Computed values

## MgCrRh2 (#123)
AM05 results
N(E) within ~0.2 eV of EF: 0.891 states/eV per atom
average band velocity magnitude at EF: 2.143 10⁵ m/s
DOS spin polarization near EF: 73.44 %
largest on-site spin moment: 1.898 μB

## CuZnGa2 (#63), -2% equibiaxial strain in (010)
r²SCAN results
average volume per atom: 14.9 A^3/atom

## CoRhCl6 (R-3)
LDA results
N(E) within ~0.2 eV of EF: 1.042 states/eV per atom
DOS spin polarization near EF: -43.98 %
largest on-site spin moment: 2.328 μB

## cadmium germanium arsenide (#40)
WC results
E_form: 0.01 eV/atom
measured: CdGeAs2 (I-42d): formation enthalpy -64.8 kJ/mol

## Pb4SnSe2Te3 (R-3m)
HSE06 results
a-axis lattice constant: 4.484 angstrom
unit-cell parameter c: 54.95 angstrom
theoretical density: 7.750 g/cm³
nearest-neighbor distance averaged over all atoms: 3.154 angstrom
smallest first-neighbour distance of tin: 3.059 angstrom
maximum first-shell Sn–neighbour separation r_max: 3.059 angstrom

## NaZr3O6 (#8)
N12 results
N(E) within ~0.2 eV of EF: 0.357 states/eV per atom

## B2 quicklime, at a pressure of 2 GPa
AM05 results
direction-averaged hole mass mh (harmonic mean): 0.696 mₑ

## SiZr3SnO10 (#160)
PBEsol results
calculated smallest valence-to-conduction band gap at the same k-point: 2.175 eV

## Pu2Rh2In (#127), +1.6% strain applied along the [100] axis
HSE06 results
calculated electronic band gap: 0.00 eV

## Sc4In3Te (#65)
LDA results
N(E) within ~0.2 eV of EF: 0.720 states/eV per atom

## Ti4IrCo (P4/mmm), +2.4% shear strain between [100] and [001]
vdW-DF results
remark: doubtful
largest on-site spin moment: 0.303 μB

## C12H16CdN2O8 (#12), at a pressure of 4.5 GPa
rVV10 results
direction-averaged hole mass mh (harmonic mean): 2.521 mₑ